[r2SCAN] C5 W6 [C2/m]: mean distance between the tungsten site and the 5 closest atoms = 2.195 Å